Within vdW-DF-C09, InAl3Ga3P4Sb3 (No. 8) (remark: doubtful: it includes the strain energy of another functional's geometry) is found to have a mixing energy relative to InGa6P4Sb3 and InAl6P4Sb3 in the Cm structure of 2.121 meV/atom.